Relaxed structures from a DFT study of interstitial Na in Al2SbAs (P-4m2)

They can include metastable forms and reference structures, such as a clean host or a free molecule. Learned potentials proposed many of the starting structures, and made any amorphous part.

A periodic cell (Al24As12NaSb12, charge +1), relaxed in r2SCAN+rVV10:
49
Lattice="-4.1789 -8.3578 -5.9181 4.1789 -8.3578 5.9181 -8.3578 4.1789 5.9181" pbc="T T T"
As -2.089 -10.474 -2.946
As -6.361 -6.285 -2.887
Al -2.109 -12.565 -1.601
Al -6.272 -8.399 -1.572
Al -2.091 -8.386 -1.597
Al -6.259 -4.164 -1.589
Al -2.086 -4.203 -1.607
Sb -4.185 -12.539 0.014
Sb -0.029 -12.539 0.015
Sb -8.341 -8.389 0.045
Sb -4.174 -8.372 0.006
Sb -0.007 -8.371 0.009
Sb -8.336 -4.215 0.017
Sb -4.167 -4.193 -0.004
Sb -0.008 -4.205 0.006
Sb -0.031 -0.045 0.008
Al -4.188 -10.455 1.609
Al -0.009 -10.449 1.609
Al -8.371 -6.295 1.615
Al -4.151 -6.277 1.583
Al -0.003 -6.286 1.603
Al -4.134 -2.108 1.589
Al 0.008 -2.13 1.611
Al -0.143 -14.647 1.687
Al -8.208 -2.112 1.693
As -6.253 -6.207 2.922
As -6.269 -10.468 2.993
As -2.098 -10.457 2.959
As 2.078 -10.475 2.962
As -2.085 -6.278 2.965
As 2.081 -6.293 2.968
As -10.448 -2.118 2.953
As -6.166 -2.112 3.029
As -2.072 -2.109 2.97
Al -6.27 -12.693 4.255
Al -2.075 -8.369 4.301
Al 2.071 -8.383 4.305
Al -6.268 -8.244 4.26
Al -2.084 -4.194 4.322
Al -6.252 -4.194 4.376
Al -6.252 -0.031 4.375
Na -6.271 -10.473 5.944
Sb -4.146 -8.369 5.925
Sb 0.001 -8.382 5.918
Sb -4.149 -4.198 5.949
Al -4.209 -6.288 7.521
Al -0.015 -6.287 7.486
Al -4.185 -2.118 7.549
As -2.098 -6.375 8.839

A periodic cell (Al48As24NaSb24, charge +1), relaxed in r2SCAN+rVV10:
97
Lattice="0 8.3578 11.8363 8.3578 -12.5367 0 8.3578 12.5367 0" pbc="T T T"
Sb 8.327 -8.327 0.007
Sb 4.182 -4.181 0
Sb 12.54 -4.173 0.001
Sb 4.213 -0.036 0.003
Sb 8.361 -0.005 0.003
Sb 12.535 -0.007 0.001
Sb 16.685 -0.036 0.005
Na 2.093 2.085 0.012
Sb 4.214 4.21 0.006
Sb 8.362 4.184 0.007
Sb 12.533 4.184 0.005
Sb 8.352 8.352 0
Al 8.355 -6.244 1.616
Al 4.183 -2.113 1.62
Al 8.361 -2.091 1.601
Al 12.534 -2.09 1.603
Al 8.388 2.087 1.588
Al 12.507 2.087 1.585
Al 4.182 6.294 1.615
Al 8.36 6.272 1.602
Al 12.535 6.272 1.601
Al 8.354 10.422 1.618
Al 8.21 -10.451 1.67
Al 4.33 2.086 1.67
As 2.09 2.088 2.941
As 6.265 -6.26 2.966
As 10.447 -6.264 2.963
As 6.276 -2.094 2.968
As 10.446 -2.089 2.965
As 6.353 2.084 3.025
As 10.448 2.087 2.97
As 14.542 2.084 3.023
As 6.271 6.278 2.966
As 10.447 6.269 2.962
As 6.261 10.443 2.968
As 10.447 10.443 2.965
Al 6.269 -4.177 4.335
Al 10.446 -4.175 4.329
Al 2.09 -0.005 4.319
Al 10.447 -0.005 4.327
Al 2.089 4.183 4.314
Al 6.278 4.205 4.339
Al 10.445 4.182 4.322
Al 14.615 4.204 4.339
Al 6.265 8.36 4.336
Al 10.446 8.353 4.329
Al 6.28 -0.031 4.357
Al 14.613 -0.03 4.356
Sb 8.362 -4.175 5.926
Sb 4.174 0.004 5.918
Sb 8.374 -0.012 5.939
Sb 12.522 -0.012 5.94
Sb 0 4.168 5.906
Sb 4.178 4.166 5.905
Sb 8.363 4.196 5.921
Sb 12.529 4.194 5.92
Sb 4.173 8.361 5.926
Sb 8.358 8.359 5.92
Sb 12.535 8.359 5.919
Sb 8.363 12.539 5.916
Al 8.335 -6.279 7.493
Al 8.358 -2.096 7.534
Al 4.178 2.09 7.514
Al 8.335 2.101 7.496
Al 12.56 2.1 7.497
Al 4.202 6.256 7.492
Al 8.364 6.277 7.52
Al 12.53 6.276 7.518
Al 4.18 10.44 7.534
Al 8.367 10.449 7.511
Al 12.529 10.448 7.511
Al 8.361 14.626 7.512
As 10.447 2.174 8.828
As 2.09 6.18 8.824
As 6.261 -2.089 8.877
As 10.447 -2.095 8.912
As 6.264 2.093 8.877
As 6.271 6.263 8.875
As 10.447 6.289 8.882
As 14.621 6.263 8.874
As 6.277 10.448 8.876
As 10.448 10.45 8.881
As 6.274 14.63 8.876
As 10.447 14.611 8.874
Al 6.247 0.001 10.229
Al 10.448 0.145 10.18
Al 6.267 4.179 10.242
Al 14.624 4.179 10.241
Al 2.089 8.205 10.18
Al 6.291 8.355 10.224
Al 10.446 8.368 10.244
Al 14.606 8.355 10.225
Al 6.292 12.538 10.227
Al 10.446 12.532 10.243
Al 2.088 4.137 10.255
Al 10.447 4.221 10.255
Sb 8.354 4.182 11.835

A periodic cell (Al24As12NaSb12, charge +1), relaxed in HSE06:
49
Lattice="-4.1789 -8.3578 -5.9181 4.1789 -8.3578 5.9181 -8.3578 4.1789 5.9181" pbc="T T T"
As -2.092 -6.292 -2.96
As -2.088 -10.47 -2.946
As -6.347 -6.292 -2.894
Al -2.112 -12.563 -1.599
Al -6.27 -8.4 -1.564
Al -2.093 -8.384 -1.59
Al -6.257 -4.172 -1.587
Al -2.087 -4.196 -1.6
Sb -0.032 -12.53 0.009
Sb -8.342 -8.386 0.041
Sb -4.175 -8.374 0.014
Sb -0.005 -8.373 0.005
Sb -8.334 -4.22 0.016
Sb -4.167 -4.191 -0.003
Sb -0.005 -4.203 0.006
Sb -0.032 -0.049 0.009
Al -4.182 -10.462 1.602
Al -0.009 -10.448 1.606
Al -8.368 -6.297 1.613
Al -4.151 -6.276 1.58
Al -0.004 -6.288 1.596
Al -4.137 -2.109 1.588
Al 0.005 -2.128 1.612
Al -0.142 -14.648 1.67
Al -8.219 -2.109 1.681
As -6.251 -6.217 2.928
As -6.269 -10.468 2.985
As -2.096 -10.459 2.964
As 2.079 -10.47 2.963
As -2.084 -6.28 2.966
As 2.079 -6.291 2.968
As -6.18 -2.114 3.021
As -2.075 -2.112 2.975
Al -6.27 -12.685 4.264
Al -2.071 -8.369 4.309
Al 2.072 -8.38 4.31
Al -6.267 -8.25 4.266
Al -2.086 -4.199 4.331
Al -6.248 -4.194 4.374
Al -6.251 -0.032 4.373
Na -6.271 -10.47 5.939
Sb -4.146 -8.36 5.925
Sb 0.004 -8.384 5.919
Sb -4.155 -4.197 5.949
Sb -0.005 -4.191 5.932
Al -4.204 -6.284 7.521
Al -0.012 -6.293 7.486
Al -4.189 -2.115 7.541
As -2.095 -6.365 8.848

A periodic cell (Al24As12NaSb12, net moment 1 μB), relaxed in HSE06:
49
Lattice="-4.1789 -8.3578 -5.9181 4.1789 -8.3578 5.9181 -8.3578 4.1789 5.9181" pbc="T T T"
As -2.087 -10.467 -2.946
As -6.356 -6.294 -2.895
Al -2.111 -12.559 -1.601
Al -6.273 -8.402 -1.568
Al -2.091 -8.379 -1.595
Al -6.26 -4.174 -1.589
Al -2.084 -4.198 -1.607
Sb -0.031 -12.531 0.008
Sb -8.343 -8.385 0.045
Sb -4.175 -8.375 0.012
Sb -0.003 -8.371 0.005
Sb -8.335 -4.216 0.017
Sb -4.164 -4.195 -0.007
Sb -0.003 -4.203 0.004
Sb -0.032 -0.047 0.007
Al -4.188 -10.461 1.608
Al -0.012 -10.449 1.608
Al -8.366 -6.292 1.617
Al -4.15 -6.277 1.584
Al -0.003 -6.285 1.599
Al -4.131 -2.112 1.589
Al 0.009 -2.126 1.613
Al -0.147 -14.648 1.677
Al -8.216 -2.108 1.69
As -6.249 -6.209 2.93
As -6.27 -10.468 2.99
As -2.1 -10.461 2.963
As 2.075 -10.47 2.962
As -2.083 -6.281 2.969
As 2.08 -6.288 2.969
As -10.45 -2.112 2.952
As -6.169 -2.113 3.018
As -2.071 -2.114 2.974
Al -6.268 -12.688 4.256
Al -2.075 -8.373 4.308
Al 2.073 -8.379 4.305
Al -6.267 -8.247 4.258
Al -2.087 -4.2 4.33
Al -6.247 -4.19 4.369
Al -6.248 -0.035 4.368
Na -6.271 -10.468 5.938
Sb -4.149 -8.361 5.926
Sb 0.004 -8.386 5.917
Sb -0.005 -4.192 5.935
Sb -4.157 -4.199 5.953
Al -4.207 -6.288 7.527
Al -0.019 -6.296 7.492
Al -4.186 -2.115 7.547
As -2.099 -6.372 8.85

A periodic cell (Al24As12NaSb12, charge +1), relaxed in DD-RSH-CAM:
49
Lattice="-4.1789 -8.3578 -5.9181 4.1789 -8.3578 5.9181 -8.3578 4.1789 5.9181" pbc="T T T"
As -2.092 -6.292 -2.961
As -2.088 -10.47 -2.945
As -6.348 -6.292 -2.894
Al -2.112 -12.563 -1.6
Al -6.27 -8.4 -1.565
Al -2.093 -8.384 -1.591
Al -6.258 -4.171 -1.588
Al -2.087 -4.197 -1.601
Sb -0.031 -12.53 0.009
Sb -8.342 -8.386 0.041
Sb -4.175 -8.374 0.014
Sb -0.005 -8.373 0.005
Sb -8.334 -4.219 0.016
Sb -4.167 -4.191 -0.003
Sb -0.005 -4.202 0.006
Sb -0.032 -0.049 0.009
Al -4.183 -10.461 1.604
Al -0.009 -10.448 1.607
Al -8.368 -6.297 1.614
Al -4.151 -6.276 1.581
Al -0.004 -6.288 1.596
Al -4.137 -2.109 1.589
Al 0.006 -2.127 1.613
Al -0.141 -14.648 1.67
Al -8.22 -2.11 1.681
As -6.251 -6.217 2.928
As -6.269 -10.468 2.986
As -2.096 -10.459 2.964
As 2.079 -10.471 2.963
As -2.084 -6.28 2.966
As 2.079 -6.291 2.968
As -6.179 -2.114 3.021
As -2.075 -2.112 2.975
Al -6.27 -12.684 4.264
Al -2.071 -8.369 4.309
Al 2.072 -8.38 4.309
Al -6.267 -8.251 4.267
Al -2.086 -4.199 4.329
Al -6.248 -4.195 4.374
Al -6.251 -0.031 4.372
Na -6.271 -10.47 5.939
Sb -4.146 -8.361 5.925
Sb 0.004 -8.384 5.919
Sb -4.155 -4.197 5.949
Sb -0.005 -4.19 5.932
Al -4.205 -6.285 7.522
Al -0.012 -6.292 7.487
Al -4.189 -2.115 7.543
As -2.095 -6.365 8.848

A periodic cell (Al24As12NaSb12, net moment 1 μB), relaxed in DD-RSH-CAM:
49
Lattice="-4.1789 -8.3578 -5.9181 4.1789 -8.3578 5.9181 -8.3578 4.1789 5.9181" pbc="T T T"
As -2.088 -10.467 -2.945
As -6.368 -6.293 -2.885
Al -2.108 -12.561 -1.598
Al -6.272 -8.404 -1.562
Al -2.09 -8.377 -1.595
Al -6.263 -4.169 -1.585
Al -2.085 -4.203 -1.606
Sb -0.029 -12.535 0.01
Sb -8.342 -8.388 0.048
Sb -4.172 -8.375 0.009
Sb -0.006 -8.37 0.006
Sb -8.338 -4.215 0.018
Sb -4.166 -4.195 -0.008
Sb -0.007 -4.201 0.004
Sb -0.028 -0.044 0.008
Al -4.191 -10.459 1.606
Al -0.012 -10.45 1.603
Al -8.369 -6.292 1.612
Al -4.148 -6.278 1.578
Al -0.005 -6.285 1.596
Al -4.128 -2.112 1.582
Al 0.009 -2.125 1.608
Al -0.154 -14.648 1.681
Al -8.207 -2.109 1.692
As -6.248 -6.198 2.923
As -10.449 -2.113 2.944
As -6.269 -10.468 2.999
As -2.1 -10.459 2.961
As 2.074 -10.472 2.964
As -2.083 -6.28 2.97
As 2.08 -6.289 2.967
As -6.157 -2.114 3.025
As -2.07 -2.114 2.974
Al -6.268 -12.695 4.254
Al -2.077 -8.373 4.311
Al 2.076 -8.379 4.309
Al -6.269 -8.24 4.256
Al -2.087 -4.199 4.333
Al -6.246 -4.19 4.38
Al -6.249 -0.036 4.377
Na -6.271 -10.469 5.939
Sb -4.152 -8.367 5.924
Sb 0.003 -8.385 5.915
Sb -0.004 -4.185 5.932
Sb -4.153 -4.2 5.956
Al -4.211 -6.293 7.521
Al -0.019 -6.291 7.482
Al -4.182 -2.117 7.548
As -2.099 -6.383 8.843
